compound; symmetry; case; method; remark; result
orthorhombic ScPdZn; Cmcm; at the r2SCAN equilibrium geometry, lattice constants ordered a < c < b; DFT-PBEsol; -; "G/A (ballistic) across (001) 0.595 ×10¹⁵ S/m²; G/A (ballistic) across (100) 0.674 ×10¹⁵ S/m²; G/A (ballistic) across (010) 0.553 ×10¹⁵ S/m²; G/A (ballistic) across (110) 0.666 ×10¹⁵ S/m²; G/A (ballistic) across (101) 0.615 ×10¹⁵ S/m²; G/A (ballistic) across (011) 0.565 ×10¹⁵ S/m²"
OH-terminated amorphous HfO2 (6.7 OH nm⁻²); -; "reaction [C5H7O2]* + HfCp2Me2 → Me* + [C5H7O2]Hf(C5H5)2Me* (HfCp2Me2 = bis(cyclopentadienyl)dimethylhafnium) at a full inhibitor layer of acetylacetone (enol) (bound by Hacac + OH* → C5H7O2* + H2O; 3.3 per nm²), less one molecule per cell,, 1.19 nm² supercell"; optB88-vdW//r2SCAN+rVV10; "not checked against measurements; a product has no bond to the surface, and might desorb; one patch of a glass that a learned potential made"; ΔE, separated reactants → adsorbed products -0.18 eV
gas-phase reaction TiCl3(NHEt) → TiCl3(NH2) + C2H4; -; -; CCSD(T)//PBE0-D3(BJ); not checked against measurements; one-step activation enthalpy at 298 K 298.1 kJ mol⁻¹
bare α-quartz SiO2(0001), closed by siloxane bridges; -; etch step (*O)4Si + HF(g) + HF(g) → (*O)3SiF + *OH + HF(g) (HF breaking the Si-O back bond, with a second HF as the proton's relay), 1.44 nm² surface cell; rev-vdW-DF2//r2SCAN+rVV10; "r2SCAN+rVV10 missed its lab check on barriers; a higher saddle may lie on the way; a lower path may exist"; "E(TS) − E(adsorbed reactants) 3.02 eV; barrier height relative to the separated reactants 2.40 eV; reverse activation energy relative to the adsorbed products 3.09 eV"
Ti at the Mo/TaN coincidence phase boundary, (110) plane of Mo against the Ta-terminated (0001) plane of WC-type TaN; -; one solute atom per 1.05 nm², with TaN strained 1.4% and -0.7% to fit a 15:14 surface-cell match at 0.4° rotation; DFT-r2SCAN; "this method missed its lab check; an idealized interface, with no sites tried inside the TaN; the host has moments that may be an artifact"; "solute-induced change in the work of separation per solute atom in the Rice-Wang model, solute on the Mo side after fracture (negative = embrittling) -0.22 eV; ΔW_sep (solute on the Mo fracture surface) -0.03 J m-2"
gas-phase reaction Al(C2H5)2(CH3) → AlH(C2H5)(CH3) + C2H4; -; -; ωB97M(2)//PBE0-D3(BJ); the same calculation in ωB97M-V missed its lab check on main-group barriers; ΔH‡(298 K), single step 131.2 kJ mol⁻¹
methanol adsorbed on clean RuAl(110); -; 1.00 intact molecules per nm²; vdW-DF2; the same calculation in r2SCAN+rVV10 missed its lab check; binding energy to the surface (negative if bound) -0.53 eV
deposition of TaSi2(s) from Ta(CH3O)5(g) and 2/3 Si3H8(g), releasing 5 CO(g) and 61/6 H2(g); -; -; rev-vdW-DF2; this method missed its lab check, putting depositions too far uphill; "reaction energy (electronic) 9.85 eV; Gibbs free energy change at 200 °C for gaseous reactants and products each at 1 bar -0.12 eV; Gibbs free energy change at 300 °C for gaseous reactants and products each at 1 bar -1.79 eV; Gibbs free energy change at 400 °C for gaseous reactants and products each at 1 bar -3.46 eV"
SiO2 on Si0.5Ge0.5(001) biaxially strained to the Si lattice constant; -; "Si atom (bonded to 1 O at 1.64 Å, 2 Si at 2.31 to 2.33 Å and 1 Ge at 2.37 Å; 2.4 Å into the Si0.5Ge0.5 from the interface) in a stack"; DFT-HSE06; "one small model of the interface; the alloy is an ordered stand-in"; q_IAO(Si) in the ground state 0.49 e
gaseous InMe2(OCH2CF3); -; -; PBE0-D3(BJ); -; "total dipole moment 3.35 D; highest occupied molecular orbital eigenvalue, ε_HOMO -7.46 eV; calculated HOMO–LUMO gap 6.53 eV; zero-point vibrational energy (ZPVE) 309.6 kJ mol⁻¹; standard molar entropy at 298 K 476 J/(mol K); harmonic ν̃ of the most intense IR band 1200 1/cm"
gas-phase reaction HfI(NMe2)3 → HfI(NMe2)2 + NMe2; -; -; a collision-limit estimate on ωB97M-V//PBE0-D3(BJ); not checked against measurements; "log10 of the upper-bound first-order rate constant (s⁻¹) in the high-pressure limit at 200 °C -24.4; log10 of the upper-bound first-order rate constant (s⁻¹) in the high-pressure limit at 300 °C -16.6; log10 of the upper-bound first-order rate constant (s⁻¹) in the high-pressure limit at 400 °C -11.0"
cubic copper; Fm-3m; freestanding 1.45 nm thick membrane with (111) surface orientation, made, 7 ML thick; RPBE on rescaled r2SCAN geometries; not checked against measurements; "energy per atom relative to the bulk crystal at 0 K 0.114 eV/atom; (E − E_bulk)/A at 0 K (A the nominal surface area) 1.09 J m-2"
amorphous InGaZnO4; -; "In atom (neighbours O at 2.10, 2.12, 2.12, 2.17 and 2.18 Å; nearest metal Ga at 3.26 Å; 2.5 Å from the defect) at interstitial H (charge +1; as a hydroxyl; nearest metals Ga at 2.4 Å, Ga at 2.5 Å, In at 2.5 Å, In at 2.6 Å and Zn at 3.3 Å)"; HSE06 on r2SCAN geometries; "such values missed their lab check, which had only other elements; a learned potential made the glass"; "C_Q (e²qQ/h) of ¹¹⁵In 279 MHz; quadrupolar asymmetry parameter η_Q 0.07"
reaction Ru(EtCp)2* → Ru(EtCp)* + (EtCp)* on Ru(10-11); -; -; optB88-vdW//rev-vdW-DF2; "the same calculation in rev-vdW-DF2 missed its lab check; the saddle is mainly another motion than the bond's breaking"; "E_TS − E_IS, with the adsorbed reactant as initial state 1.33 eV; E_TS − E(gas-phase reactant) -0.28 eV"
MeCHO adsorbed on hydroxylated α-Al2O3(0001), with 15.3 bridging OH per nm²; -; coverage 0.73 per nm², intact; HSE06-D3//r2SCAN+rVV10; not checked against measurements; binding energy to the surface (negative if bound) -0.54 eV
the aqueous cleavage of the Si-Si bond of SiH2(OH)-Si(GeH3)3 (a cluster model of SiGe) by HF2⁻; -; 3 further explicit waters, etchant at 1 mol/L, associative path; ωB97M-V/C-PCM//B3LYP-D4; this method missed its lab check; "Gibbs free energy of the reactant complex relative to the separated reactants at 25 °C 23.7 kJ mol⁻¹; G_rel of the 1st TS (forming Si–F bond, 25 °C, zero at separated reactants) 57.6 kJ mol⁻¹; relative Gibbs energy of intermediate 1 (adduct, 25 °C, separated reactants = 0) 27.8 kJ mol⁻¹; G_rel of the second TS (Si–Si bond rupture, 25 °C, zero at the isolated reactants) 31.1 kJ mol⁻¹; relative free energy of the bond-cleaved second intermediate bearing a new group on its center (25 °C, sum of isolated reactants set to zero) 17.0 kJ mol⁻¹; TS3 free energy referenced to the free reactants (H transfer, 25 °C) 29.8 kJ mol⁻¹"
vapor-phase ligand metathesis of MoO2Br2 with BH3 giving MoH(O)2Br and BH2Br; -; -; collision-limit rate theory on ωB97M-V//ωB97X-D3(BJ); "not checked against measurements; no saddle was found, and the real rate may be far lower"; "log₁₀ of an upper limit to the reaction efficiency per collision at 100 °C in the high-pressure limit -4.3; log₁₀ of an upper limit to the reaction efficiency per collision at 200 °C in the high-pressure limit -3.1; log₁₀ of an upper limit to the reaction efficiency per collision at 300 °C in the high-pressure limit -2.4; log₁₀ of an upper limit to the reaction efficiency per collision at 400 °C in the high-pressure limit -1.9"
3C-silicon carbide; F-43m; Hf on the Si site, defect conc. 1E20/cm³, charge 0; PBEsol (partly with r2SCAN force constants) + T-matrix and Boltzmann transport; "the same calculation in r2SCAN missed its lab check; from a small supercell, whose images affect the defect strongly"; "mean phonon-defect scattering rate τ⁻¹ at 2 THz from the mass perturbation V_M alone 3.5 ns⁻¹; mean phonon-defect scattering rate τ⁻¹ at 3 THz from the mass perturbation V_M alone 47 ns⁻¹; mean phonon-defect scattering rate τ⁻¹ at 4 THz from the mass perturbation V_M alone 660 ns⁻¹; mean phonon-defect scattering rate τ⁻¹ at 6 THz from the mass perturbation V_M alone 120 ns⁻¹; mean phonon-defect scattering rate τ⁻¹ at 8 THz from the mass perturbation V_M alone 66 ns⁻¹; mean phonon-defect scattering rate τ⁻¹ at 12 THz from the mass perturbation V_M alone 68 ns⁻¹"
Nb_Hf at the 180° domain wall on (010) in polar orthorhombic HfO2 (space group Pca2_1); -; tetragonal order retained and polar layers in registry across the DW, defect charge +1, site (0, 0, 0) of the nonpolar reference cell, 1 defect/53 Å² of DW, DW propagation by intra-tetrahedral O displacement; r2SCAN on r2SCAN+rVV10 geometries; "not checked against measurements; uncorrected for its images' field, which can attract the wall"; "activation energy for the domain wall to step through the defect (easier direction) 0.341 eV; domain-wall step barrier through the defect, harder direction 0.393 eV; overall barrier to wall passage through the defect, lower-barrier direction 0.525 eV; overall migration barrier of the domain wall past the defect in the harder direction 0.525 eV"
V_N near the SiO2/Si3N4 interface; -; 1.8 Å into the a-Si3N4 layer from interface 1, bonded to 3 Si, E_F at E_V(a-Si3N4), reference: N2 molecules; DFT-HSE06; "one site in one model; the defect moves or rebonds away from this site; not checked against measurements"; "ΔE_f, charge state +1 1.89 eV; ΔE_f, charge state 0 4.36 eV"
gaseous ZrClI; -; name: chloroiodozirconium; r2SCAN-D4//ωB97X-D3(BJ); the singlet is spin-contaminated, so the true gap is probably about twice this; E_el(S = 0) − E_el(S = 1) 0.18 eV
clean (-111) face of ZrO2 in the monoclinic phase; -; "Si atom (in H2ISi; bonded to 2 H and I, and to O of the surface) of reacted SiH2I2 (split into H2ISi (on O and Zr) and I (on Zr)), adsorbate coverage of 0.75 per nm²"; r2SCAN ΔSCF on r2SCAN+rVV10 geometries; "its lab check passed, but had no case like this; other products may be lower"; Si 2p3/2 binding energy (referenced to the vacuum level of the adsorbate-free surface, calibrated to one measured line) 106.87 eV
InMe3 adsorbed on chlorinated rutile TiO2(110), with 2.6 terminal Cl and 2.6 bridging Cl per nm²; -; 0.87 intact molecules per nm²; r2SCAN+rVV10; "partly dissociated, with a bond stretched by over 18%; at best metastable, as a reacted form is lower in r2SCAN+rVV10"; "energy cost of deforming the surface to its adsorbed geometry 1.54 eV; deformation energy of the adsorbate 2.43 eV; adsorbate-surface interaction energy E_int at the adsorbed geometry -5.33 eV; ΔE_c,nl on adsorption (nonlocal dispersion term) -0.46 eV"
gaseous Mo(EtCp)H2; -; name: (ethylcyclopentadienyl)dihydridomolybdenum; r2SCAN-D4//ωB97X-D3(BJ); -; E_el(doublet) − E_el(quartet) 0.22 eV